1. Hg3S5Se3Zn5 [P3m1, #156], under biaxial strain of +2.4% in the (0001) plane: PET-OMAD-S (machine-learned potential) energy difference ΔE with respect to the unstrained lattice 8.368 meV atom⁻¹, mean in-plane stress (negative in compression) 2.412 GPa